First-principles data

crystal, symmetry, case, theory, result
Mg2Sc6N, Fm-3m, "neutral Sc interstitial, 36-atom cell, from the pure elements", r²SCAN+D3(BJ)-ATM, formation energy 3.5 eV
MoReS3Te, Pmn21, -, rVV10, volume 20 Å³/atom
Ti₃V₂Al, Cmmm, -, r²SCAN+D3(BJ), volume 15 Å³/atom
(11-20)-oriented cesium hexafluoroaurate surface, R-3m, thickness t = 4.0 Å, PBEsol+D3, electron affinity 6.6 eV